Computed values

When Rb2Pu2TiS6 (rubidium plutonium titanium sulfide) [C2/m, monoclinic] is calculated with r2SCAN+rVV10, the Pu magnetic moment is 4.64 μ_B and the Ti magnetic moment is 0.22 μ_B. We ran r2SCAN on Zn3Ta14S24 (zinc tantalum sulfide) [P1, triclinic] and found that its total DOS at the Fermi energy calculated with SOC is 0.04 per eV per atom and its atomization energy per atom with SOC is 5.56 eV/atom. We ran r2SCAN on Y3Ni2CuAl3 intermetallic [P-62m, hexagonal] and found that its shear modulus is 42.8 GPa, its elastic modulus (E) is 112 GPa, its Poisson's ratio ν is 0.31, its calculated density is 5.33 g/cm³, its bulk modulus under hydrostatic loading is 95.4 GPa and its Ranganathan–Ostoja-Starzewski anisotropy index is 0.89. We ran r2SCAN on Ni2CoSb (nickel cobalt antimonide) [P4/mmm, tetragonal] and found that its bare Drude plasma energy is 4.72 eV, its energy of the lowest plasmon mode is 16.75 eV, its solar absorptance of an opaque sample is 41 %, its daylight transmission at 10 nm thickness is 20 %, its bandwidth of hyperbolic dispersion is 0.00 eV and its mean imaginary part of the interband dielectric function from 800 to 2500 nm is 30. We ran r2SCAN+rVV10 shifted to the HSE06 gap on C13H11AgClN3 [P-1, triclinic] and found that its refractive index at 589 nm for light polarized at 49° to b is 1.67, its n(589 nm) at 33° from c is 2.02 and its refractive index at 589 nm in a direction 38° from the a axis is 2.19. When La3CoIn3Si2 (lanthanum cobalt indium silicide) [P-62m, hexagonal] is calculated with r2SCAN, the magnetic moment per atom is 0.00 μ_B/atom. We ran r2SCAN on LaPd2In2 [P21/m] and found that its ρλ product along the least favorable axis is 32.4 ×10⁻¹⁶ Ω m². When ErAgP2Se6 [P-31c, trigonal] is calculated with r2SCAN+rVV10, the C11 is 68.7 GPa, the C12 is 31.4 GPa, the C13 is 10.6 GPa, the C33 is 29.9 GPa, the C44 is 10.9 GPa and the C15 is -4.1 GPa. When Na2LaYF8 [I-4m2] is calculated with r2SCAN shifted to the HSE06 gap, the photon energy hν at the 1 per micron onset of direct absorption is 9.34 eV, the calculated energy difference ΔE (absorption onset minus band gap) is 0.22 eV, the photon energy hν at the 10 per micron onset of direct absorption is 9.55 eV, the optical absorption coefficient for vertical transitions at a wavelength of 589 nm is 0.00 per μm and the limiting efficiency of a 0.5-micrometre-thick solar cell based on the direct absorption spectrum is 0.0 %. When Au5GeBi [P4/mmm, tetragonal] is calculated with r2SCAN, the incompressibility is 102 GPa. We ran r2SCAN on Ca2CuGe3 (calcium copper germanide) [Pmm2, orthorhombic] and found that its Cu–Ge nearest-neighbor distance is 2.31 angstrom, its first-neighbor distance r(Ge–Ge) is 2.44 angstrom, its Ca–Ge nearest-neighbor distance is 3.13 angstrom and its Ca–Cu nearest-neighbor distance is 3.15 angstrom. When NaCeAgSe3 (sodium cerium silver selenide) [P21/m, monoclinic] is calculated with HSE06, the calculated E_gap is 0.97 eV. We ran r2SCAN on ZrRhPd intermetallic [Cm, monoclinic] and found that its V/N is 16.5 Å³/atom. When C14H14CdN4S2 [P21/c] is calculated with r2SCAN+rVV10 shifted to the HSE06 gap, the n(589 nm) at 7° from c is 1.68, the n_b(589 nm) is 1.74 and the principal refractive index at 589 nm (axis close to the bc-plane normal) is 2.05. We ran r2SCAN on ScIn2Sn intermetallic [P4/mmm, tetragonal] and found that its incompressibility is 65 GPa. We ran r2SCAN on Ca2Pt2In3Sn intermetallic [Cm, monoclinic] and found that its C11 is 118 GPa, its C12 is 45.3 GPa, its C13 is 49.4 GPa, its C22 is 138 GPa, its C23 is 73.7 GPa and its C33 is 107 GPa. When CaCu2F8 (calcium copper fluoride) [I422, tetragonal] is calculated with r2SCAN, the main component V_zz of the EFG tensor at Ca is 0.35 ×10²¹ V/m², the Ca quadrupolar asymmetry parameter η_Q is 0.00, the Ca NQCC (absolute value) is 0.341 MHz, the highest Ca NQR frequency is 0.073 MHz, the main component V_zz of the EFG tensor at Cu is -24.2 ×10²¹ V/m² and the Cu quadrupolar asymmetry parameter η_Q is 0.03. We ran r2SCAN on Nb2SiSe4 [P21/c] and found that its r2SCAN-calculated gap in the absence of spin-orbit effects is 0.24 eV. When BiXeF9 [P-1, triclinic] is calculated with r2SCAN+rVV10, the C24 is -0.6 GPa, the C25 is 1.3 GPa, the C26 is 1.1 GPa, the C34 is -1.1 GPa, the C35 is 4.2 GPa and the C36 is -1.8 GPa. We ran r2SCAN+rVV10 on KPuSe4 (potassium plutonium selenide) [P4/nbm, tetragonal] and found that its m_e* (∥ ab) is 4.0 m_e. We ran r2SCAN on ScRu4ZnGa2 [P4/mmm] and found that its mean local plus induced spin moment per Ru atom is 0.48 μ_B. When Fr2NbAtBr5 [I4mm, tetragonal] is calculated with r2SCAN+rVV10, the unsigned on-site spin magnetic moment (Nb, w/ SOC) is 0.71 μ_B and the total spin moment M_spin with spin–orbit coupling (SOC) is 1.00 μB per formula unit. When Sr2BrCl3 [Amm2, orthorhombic] is calculated with r2SCAN+rVV10, the Sr–Cl nearest-neighbor distance is 2.87 angstrom and the Sr–Br nearest-neighbor distance is 3.02 angstrom. We ran r2SCAN+rVV10 on C2H8NO2P [P21/c, monoclinic] and found that its V/N is 8.2 Å³/atom.